DFT results

Task: estimate the r2SCAN result for hexagonal LaIr₃GeSi (#194) (remark: doubtful: it includes the strain energy of another functional's geometry).
Answer: energy relative to the P6/mmm order 16.72 meV/atom